Calculations on Mo(CO)6 adsorbed on amorphous WO3 with an OH density of 4.1 nm⁻², as a model of native W oxide (surface cell area 1.46 nm²) with r2SCAN+rVV10 (remark: one patch of a glass that a learned potential made) yield a shortest distance from the molecule's O to the surface's H of 1.98 Å and a net Bader charge of the adsorbed molecule of 0.00 e.
Calculations on H2O adsorbed on a full inhibitor layer of bis(dimethylamino)dimethylsilane (bound by SiMe2(NMe2)2 + H* → SiC4H12N* + C2H7N; 2.1 per nm²) on amorphous SiO2 with 4.1 OH per nm² (1.45 nm² cell) with r2SCAN+rVV10 (remark: one patch of a glass that a learned potential made; the slab has a lower form) yield a shortest distance from the molecule's O to the surface's H of 1.70 Å, a shortest distance from the molecule's H to the surface's O of 1.75 Å and a net Bader charge of the adsorbed molecule of 0.00 e.